{"compound": "single Na atom on freestanding pristine monolayer 1H-MoS2", "method": "r²SCAN+rVV10", "remark": "not checked against measurements", "barrier to pass through the sheet from where it lands [eV]": 8.12}
{"compound": "one Zn atom on free-standing monolayer 1H-TaS2 with one S vacancy in the upper face", "method": "RPBE on rev-vdW-DF2 geometries", "remark": "not checked against measurements", "barrier to pass through the sheet from where it lands (from above) [eV]": 3.70, "barrier to pass through the sheet from where it lands (from below) [eV]": 3.02}
{"compound": "single Au atom on defective monolayer h-BN (free-standing, single N vacancy)", "method": "RPBE on r²SCAN+rVV10 geometries", "remark": "not checked against measurements", "barrier to pass through the sheet from where it lands (from above) [eV]": 3.82, "barrier to pass through the sheet from where it lands (from below) [eV]": 3.87}
{"compound": "one Ru atom on free-standing monolayer 1H-MoS2 with three empty S columns about one ring", "method": "HSE06+rVV10 on r²SCAN+rVV10 geometries", "remark": "not checked against measurements; assumes that the spin changes freely; leaving the opening costs more", "barrier to pass through the sheet from where it lands [eV]": 1.15}
{"compound": "one Co atom on free-standing monolayer 1H-WSe2 with O in place of one Se of the upper face", "method": "RPBE on r²SCAN+rVV10 geometries", "remark": "not checked against measurements; assumes that the spin changes freely", "barrier to pass through the sheet from where it lands (from above) [eV]": 1.48, "barrier to pass through the sheet from where it lands (from below) [eV]": 1.87, "barrier to pass through the sheet from its deepest site [eV]": 1.75}
{"compound": "one Ga atom on free-standing pristine monolayer 1T-PtS2", "method": "RPBE on r²SCAN+rVV10 geometries", "remark": "not checked against measurements; a trap on the path costs more to leave", "barrier to pass through the sheet from where it lands [eV]": 2.80}
{"compound": "one iron atom on an unsupported 1H-phase MoTe2 monolayer with one tellurium vacancy on the upper side", "method": "RPBE on r²SCAN+rVV10 geometries", "remark": "not checked against measurements; assumes that the spin changes freely", "barrier to pass through the sheet from where it lands (from above) [eV]": 2.74, "barrier to pass through the sheet from where it lands (from below) [eV]": 0.05}
{"compound": "Ta adatom on a free-standing 1H-WSe2 monolayer with a V_Se2 column vacancy (top and bottom Se of the same column missing)", "method": "HSE06+rVV10 on r²SCAN+rVV10 geometries", "remark": "not checked against measurements; leaving the opening costs more", "barrier to pass through the sheet from where it lands [eV]": 1.98}
{"compound": "one In atom on free-standing graphene with a 21.8° tilt boundary of pentagons and heptagons", "method": "RPBE on r²SCAN+rVV10 geometries", "remark": "not checked against measurements", "barrier to pass through the sheet from where it lands [eV]": 8.63}
{"compound": "Cs adatom on free-standing graphene with a hexavacancy (one six-membered ring missing) whose 6 rim atoms are replaced by N", "method": "r²SCAN+rVV10", "remark": "not checked against measurements; leaving the opening costs more", "barrier to pass through the sheet from where it lands [eV]": 0.57}
{"compound": "one vanadium atom on an unsupported hexagonal BN monolayer with a 21.8° tilt boundary of five- and seven-membered rings, with B-B bonds", "method": "rev-vdW-DF2 on r²SCAN+rVV10 geometries", "remark": "not checked against measurements; assumes that the spin changes freely", "barrier to pass through the sheet from where it lands (from above) [eV]": 1.67, "barrier to pass through the sheet from where it lands (from below) [eV]": 1.45}
{"compound": "one Pt atom on free-standing monolayer 1H-MoS2 with two S vacancies, one in each face and as close as they can be, at 6% biaxial tension", "method": "r²SCAN+rVV10", "remark": "not checked against measurements", "barrier to pass through the sheet from where it lands [eV]": 0.00, "barrier to pass through the sheet from its deepest site [eV]": 0.01}
{"compound": "Li single atom on pristine GaS monolayer, free-standing", "method": "rev-vdW-DF2 on r²SCAN+rVV10 geometries", "remark": "not checked against measurements", "barrier to pass through the sheet from where it lands [eV]": 1.23}
{"compound": "single Mg atom on free-standing graphene with a mono-H-terminated divacancy (4 rim atoms, one H each)", "method": "r²SCAN+rVV10", "remark": "not checked against measurements", "barrier to pass through the sheet from where it lands [eV]": 1.44}
{"compound": "lone lead (Pb) atom on free-standing monolayer h-BN with a six-atom vacancy (one ring) singly H-terminated at each of 6 rim atoms", "method": "r²SCAN+rVV10", "remark": "not checked against measurements; assumes that the spin changes freely", "barrier to pass through the sheet from where it lands [eV]": 1.32}
{"compound": "one strontium atom on an unsupported 1H-phase MoS2 monolayer with one sulfur vacancy on the upper side", "method": "HSE06+rVV10 on r²SCAN+rVV10 geometries", "remark": "not checked against measurements; an electronic state is unsure; assumes that the spin changes freely", "barrier to pass through the sheet from where it lands (from above) [eV]": 8.75, "barrier to pass through the sheet from where it lands (from below) [eV]": 7.50}
{"compound": "single Al atom on suspended pristine graphene, 2% biaxial tension applied", "method": "rev-vdW-DF2 on r²SCAN+rVV10 geometries", "remark": "not checked against measurements", "barrier to pass through the sheet from where it lands [eV]": 8.42}
{"compound": "single Zr atom on defective monolayer h-BN (free-standing, 4-atom vacancy: one B and its three first neighbours)", "method": "r²SCAN+rVV10", "remark": "not checked against measurements; the atom falls into the opening, which then holds it; leaving the opening costs more", "barrier to pass through the sheet from where it lands [eV]": 0.00}
{"compound": "Cr adatom on free-standing 1L 1H-MoSe2 with one V_Mo point defect", "method": "r²SCAN+rVV10", "remark": "not checked against measurements; the atom falls into the opening, which then holds it; leaving the opening costs more", "barrier to pass through the sheet from where it lands [eV]": 0.00}
{"compound": "one Fe atom on a free-standing octahedral (1T) HfS2 monolayer missing one S atom from its upper face", "method": "r²SCAN+rVV10", "remark": "not checked against measurements; assumes that the spin changes freely", "barrier to pass through the sheet from where it lands (from above) [eV]": 1.51, "barrier to pass through the sheet from where it lands (from below) [eV]": 1.70}
{"compound": "one Sn atom on a free-standing octahedral (1T) HfSe2 monolayer missing one Se atom from its upper face", "method": "r²SCAN+rVV10", "remark": "not checked against measurements; assumes that the spin changes freely", "barrier to pass through the sheet from where it lands (from above) [eV]": 3.24, "barrier to pass through the sheet from where it lands (from below) [eV]": 1.95}
{"compound": "single Pt atom on defective monolayer h-BN (free-standing, single N vacancy)", "method": "HSE06+rVV10 on r²SCAN+rVV10 geometries", "remark": "not checked against measurements; leaving the opening costs more", "barrier to pass through the sheet from where it lands (from above) [eV]": 4.17, "barrier to pass through the sheet from where it lands (from below) [eV]": 4.17}
{"compound": "Fe single atom + 2 V_S2 (adjacent columns) in free-standing 1H-MoS2 monolayer", "method": "r²SCAN+rVV10", "remark": "not checked against measurements; assumes that the spin changes freely; leaving the opening costs more", "barrier to pass through the sheet from where it lands [eV]": 1.82}
{"compound": "single Rh atom on freestanding pristine monolayer 1H-MoTe2", "method": "r²SCAN+rVV10", "remark": "not checked against measurements; a trap on the path costs more to leave", "barrier to pass through the sheet from where it lands [eV]": 0.82}